First-principles data

formula; system; functional; remark; result
amorphous InGaZnO₄ with 6.9 OH/nm²; band of the O-H stretch of weakly hydrogen-bonded OH bonded to Ga and In (one mode per cell) at the reacting site before the step O-H* + O-SiH3* → (O)2SiH2* + H2 (earlier: SiH3(NiPr2) binds at O-H and loses NiPr2 as HNiPr2), 1.2 nm² cell; r2SCAN+rVV10; "such values missed their lab check in r2SCAN+rVV10; one small patch, and a learned potential made the glass; rough for a hydrogen-bonded group"; anharmonic frequency (Morse estimate) 3468 cm^-1
atomic I adsorbed on Co/Si-terminated CoSi(100) precovered with 1.9 (Cp) per nm²; 1.56 nm² cell; rev-vdW-DF2; this method missed its lab check on clean surfaces; adsorption energy ΔE_ads (exothermic negative) -2.80 eV